First-principles data

formula & symmetry & theory & remark & net spin moment [μB per atom] \\
\hline
ScCoSi2 & P63/mmc & DFT-r2SCAN & - & 0.00 \\
Bi$_{4}$Sb$_{3}$Cl$_{21}$ & R3 & r2SCAN+rVV10 & - & 0.00 \\
NiVO$_{3}$ & P$\bar{1}$ & DFT-r2SCAN & - & 0.00 \\
TlBi$_{2}$ & P6/mmm & r2SCAN+rVV10 & - & 0.00 \\
YPd$_{5}$Ag$_{4}$ & Cmmm & DFT-r2SCAN & - & 0.00 \\
YZrCN & P4/mmm & DFT-r2SCAN & - & 0.00 \\
MoB$_{2}$S$_{4}$ & P3m1 & r2SCAN+rVV10 & - & 0.00 \\
KB4N4 & P-6m2 & r2SCAN+rVV10 & - & 0.00 \\
ThNiRhAl$_{2}$ & P4/nmm & DFT (LDA) & - & 0.00 \\
Zn$_{2}$ZrTiN$_{4}$ & Pc & HSEsol & - & 0.00 \\
Cd2In2Te5 & C2 & r2SCAN+rVV10 & - & 0.00 \\
Nb2O5 & P42/m & BEEF-vdW & - & 0.00 \\
Ba$_{2}$LaYPd$_{4}$ & Pmm2 & DFT-r2SCAN & - & 0.00 \\
Sr$_{2}$Bi$_{2}$O$_{5}$ & P$\bar{3}$ & r2SCAN+rVV10 & - & 0.00 \\
CuBe$_{2}$AlTe$_{3}$Se & P1 & DFT-HSE06 & - & 0.00 \\
RbLiHfO$_{3}$ & C2/c & DFT-r2SCAN & - & 0.00 \\
In$_{3}$Se$_{4}$S & Cm & r2SCAN+rVV10 & - & 0.00 \\
Cs$_{2}$C$_{2}$O$_{4}$ & Pbam & r2SCAN+rVV10 & - & 0.00 \\
Ba$_{2}$LuMgH$_{3}$O$_{3}$ & R3m & HSEsol & - & 0.00 \\
Ta$_{2}$WS$_{6}$ & C2/m & DFT-r2SCAN & - & 0.00 \\
Rh2CuGa4 & R-3m & DFT-r2SCAN & - & 0.00 \\
Li$_{8}$MgNi & P4mm & DFT-r2SCAN & the magnetic order is undecided & 0.00 \\
YSe$_{2}$ & P4/nmm & DFT-r2SCAN & - & 0.00 \\
Mn3Rh4PdAgIn3 & P21 & DFT-r2SCAN & - & 1.14 \\